First-principles data

## diffusion of the interstitial B along the Σ9 (221)[1-10] symmetric tilt grain boundary in CsCl-type RuAl
r2SCAN results
remark: not checked against measurements; some host atoms leave their sites in the lowest form
segregation energy from the same defect in bulk RuAl (negative if bound): -1.78 eV

## Si(OH)-CH2 at a corner of Si4(CH2)6 (other corners bearing H, cluster model of SiC) + OH⁻ in water, Si-C bond cleavage, 3 additional explicit water molecules, 1 M etchant, associative mechanism
ωB97M-V/C-PCM//B3LYP-D4 results
remark: this method missed its lab check
Gibbs energy barrier at 25 °C (largest rise from the reactants or any minimum reached first): 122.1 kJ/mol
log10 of the Eyring rate per bond in s⁻¹ (25 °C, 1 mol/L of etchant): -8.6